According to r²SCAN ΔSCF on r²SCAN+rVV10 geometries, a surface Si atom (bonded to 3 O, and to N of the adsorbate; 1.8 Å below the adsorbate-free surface's top heavy atom) beside reacted ZrCp(NMe2)3 (split into C9H17FN2Zr (with F from the slab, with no bond to the surface) and C2H6N (on Si)) on F-covered α-cristobalite SiO$_2$(101) (F coverage = 4.9 nm⁻²) (0.61 nm⁻² coverage) (remark: its lab check passed, but had no case like this; other products may be lower) has a Si 2p3/2 BE (vs. E$_{vac}$ of the adsorbate-free surface, one-point calibration to experiment) of 108.78 eV, a Si 2p3/2 core-level shift with respect to the substrate line of -1.00 eV, an initial-state Si 2p3/2 chemical shift referenced to the substrate signal of -0.73 eV and a core-hole screening contribution to the Si 2p3/2 BE shift relative to the substrate signal of -0.27 eV.
At the PBEsol ΔSCF on r²SCAN+rVV10 geometries level, a Si atom (in Cl3Si; bonded to 3 Cl, and to Si of the surface) of reacted SiCl4 (split into Cl3Si (on Si) and Cl (on Si)) on bare Si(111), with adatoms and rest atoms (2×2) (0.65 nm⁻² coverage) (remark: its lab check passed, but had no case like this; the real surface's full reconstruction is left out; other products may be lower) shows a Si 2p3/2 BE (vs. E$_{vac}$ of the adsorbate-free surface, one-point calibration to experiment) of 107.11 eV and a Si 2p3/2 core-level shift with respect to the substrate line of 2.89 eV.
According to PBEsol ΔSCF on r²SCAN+rVV10 geometries, a surface Si atom (bonded to 3 C, and to C of the adsorbate; 0.1 Å below the adsorbate-free surface's top heavy atom; Si-C 1.80 to 1.94 Å, Si-adsorbate C 1.88 Å) beside intact adsorbed aniline on 4H-SiC slab with a bare (11$\bar{2}$0) face (0.93 nm⁻² coverage) has a Si 2p3/2 BE (vs. E$_{vac}$ of the adsorbate-free surface, one-point calibration to experiment) of 104.82 eV and a Si 2p3/2 core-level shift with respect to the substrate line of -0.75 eV.
At the r²SCAN ΔSCF on r²SCAN+rVV10 geometries level, a Si atom (in C3H9Si; bonded to 3 C, and to O of the surface) of reacted SiMe3Cl (split into C3H9Si (on O) and Cl (on La)) on hydroxylated hexagonal La2O3(0001), with 10.0 OH per nm² (coverage 0.83 per nm²) (remark: its lab check passed, but had no case like this; one of several forms of this termination; the surface is metastable, as it has a lower form; other products may be lower; a little less sure, as it converged slowly) shows a Si 2p3/2 BE (vs. E$_{vac}$ of the adsorbate-free surface, one-point calibration to experiment) of 104.28 eV.